First-principles data

## beta-Co2As2O7 (C2/m), (110) surface, 14.9 Å film
PBEsol+DMFT results
largest lasting moment of a d shell in the paramagnet: 2.928 μB
largest instantaneous moment of a d shell: 2.944 μB

## Ru3Al2B2 (Cmmm), (1 0 0) face, 7.6 Å film
PBEsol+DMFT results
largest lasting moment of a d shell in the paramagnet: 0.305 μB
largest instantaneous moment of a d shell: 1.501 μB
mass enhancement of the quasiparticles: 1.236

## MgScRh4 (F-43m), neutral Sc-site vacancy, 24-atom cell
PBEsol+DMFT results
largest lasting moment of a d shell in the paramagnet: 0.131 μB
largest instantaneous moment of a d shell: 1.229 μB

## Ti2Co, (001) film, about 10 Å thick ({100} on the underlying cubic axes), with Zr for the outermost Ti
PBEsol+DMFT results
largest lasting moment of a d shell in the paramagnet: 0.510 μB
largest instantaneous moment of a d shell: 1.650 μB
mass enhancement of the quasiparticles: 1.351

## V3As2 (P4/m), Ga substituting for As (8-fold site), 1 in 16
PBEsol+DMFT results
largest lasting moment of a d shell in the paramagnet: 1.866 μB
largest instantaneous moment of a d shell: 2.507 μB

## VTeSe4 (C2/m), atomically thin sheet, 2 layers
PBEsol+DMFT results
largest lasting moment of a d shell in the paramagnet: 1.431 μB
largest instantaneous moment of a d shell: 2.182 μB
mass enhancement of the quasiparticles: 2.612

## fcc cobalt, (1 1 1) face, 6.0 Å film
PBEsol+DMFT results
largest lasting moment of a d shell in the paramagnet: 0.926 μB
largest instantaneous moment of a d shell: 1.672 μB
mass enhancement of the quasiparticles: 2.476

## haydeeite (MgH6Cu3O6Cl2)
PBEsol+DMFT results
largest lasting moment of a d shell in the paramagnet: 0.878 μB
largest instantaneous moment of a d shell: 0.946 μB